DFT results

compound & theory & remark & result \\
\hline
I4/mmm WSi2(001) on Pnma Ca3AsN(001), fit 2 & r2SCAN+rVV10 with HSE06 band edges & this method failed a lab check: a barrier's change between two metals on one substrate & electron barrier height 1.52 eV; hole barrier height 0.115 eV \\
orthorhombic Sb$_{2}$S$_{3}$(100) grown on hexagonal ZnO(11$\bar{2}$0) & r2SCAN+rVV10 with HSE06 band edges & - & valence-band offset (Sb$_{2}$S$_{3}$ minus ZnO) 1.72 eV; conduction-band offset (Sb$_{2}$S$_{3}$ minus ZnO) 0.988 eV \\
orthorhombic SiSe$_{2}$(110) grown on cubic KNiF$_{3}$(100) & r2SCAN+rVV10 with HSE06 band edges & - & valence-band offset (SiSe$_{2}$ minus KNiF$_{3}$) 1.29 eV; conduction-band offset (SiSe$_{2}$ minus KNiF$_{3}$) -2.30 eV \\
interface between Ru$_{3}$Ti and a-ZrO$_{2}$ & r2SCAN with HSE06 band edges & a learned potential made the glass; doubtful & hole barrier height 3.63 eV \\